First-principles data

HfTi3C3Si (R3m) by r2SCAN+SOC → density of states within about 0.2 eV of the Fermi energy 0.270 states/eV per atom
manganese iron gold nitride Mn5FeAu2N2 (I4/mmm) by PET-OMat-S (machine-learned potential) → E_f -0.26 eV atom⁻¹
Sr4As2ClBr (Imma) by PBEsol → mean atomic volume 30.6 Å^3/atom
KHI2 (R-3m) by AM05 → hole conductivity effective mass (directional harmonic mean) 1.147 m0, Voigt–Reuss–Hill shear modulus 1.30 GPa, Young's modulus (Voigt–Reuss–Hill average) 3.66 GPa, elastic tensor component C11 7.14 GPa, elastic tensor component C12 4.74 GPa
intermetallic Fe7Pb (I4/mmm) by PBEsol → density of states within about 0.2 eV of the Fermi energy 0.762 states/eV per atom, spin polarization near the Fermi level -20.25 %, Voigt–Reuss–Hill shear modulus 68.93 GPa, Young's modulus (Voigt–Reuss–Hill average) 182.6 GPa, elastic tensor component C11 283.2 GPa, elastic tensor component C12 78.27 GPa
CdS2O7 (P-1) by DD-r2SCANH → calculated lowest direct band-gap energy E_dir 9.178 eV
TlMgO6Cl (P312) by r2SCAN → unit-cell parameter c 4.605 angstrom
Ni3AgIn4 (Im-3m) by r2SCAN (remark: doubtful) → density of states within about 0.4 eV of the Fermi energy 0.423 states/eV per atom
CaBaNH (P63mc) by WC → median photon energy of the optical transitions 4.205 eV
intermetallic LiNiGa6 (P4/mmm) by r2SCAN (remark: without LO-TO splitting) → highest optical phonon frequency at Γ 262 cm⁻¹
Ba5Sr3Ca2Zn2 (Imm2) by r2SCAN+SOC → density of states within about 0.4 eV of the Fermi energy 1.194 states/eV per atom
PbMg5SSe5 (R3) by HSE06 → calculated lowest direct band-gap energy E_dir 2.887 eV, hole conductivity effective mass (directional harmonic mean) 1.273 m0
Mg2RuH6 (Fm-3m), at 6 GPa by r2SCAN-L → mean atomic volume 7.4 Å^3/atom
PtAgSn6 (R-3) by PET-OMat-S (machine-learned potential) → elastic tensor component C44 13.78 GPa, ν_H 0.387, polycrystalline longitudinal sound velocity 2.987 km s⁻¹, S-wave velocity of the polycrystalline material 1.282 km s⁻¹, elastic-constant Debye temperature T_D 146.1 K
intermetallic Ta2MoIr8Ni (P3m1) by PET-OMat-S (machine-learned potential) → E_f -0.09 eV atom⁻¹
B20 AlPt (P213) by r2SCAN+SOC → density of states within about 0.2 eV of the Fermi energy 0.191 states/eV per atom